Simulation summary

At the DFT (LDA) level, CaH2 in Fm-3m shows a structural energy difference relative to the Pnma form of 57.64 meV per atom.